DFT-PBEsol predicts that MnFePd (space group I4mm, no. 107) (remark: not the ground state) has a crystallographic density Dx of 9.025 g cm⁻³, a nearest-neighbor distance averaged over all atoms of 2.595 angstrom, a unit cell dimension a of 2.739 angstrom, a unit-cell edge length c of 10.65 angstrom and an average nearest-neighbor distance at the 12-coordinate Pd site of 2.682 angstrom.
r2SCAN+D4 predicts that Rb2BaSrI6 (space group R3) has an electron band mass of 0.36 m_0.
SevenNet-l3i5 (machine-learned potential) predicts that La₃Al₄Ge₂ (space group P-62m, no. 189) (remark: without LO-TO splitting) has a highest Γ-point phonon frequency of 245 cm^-1.
DFT-HSE06 gives SiSO (space group I212121) a computed bandgap of 4.75 eV.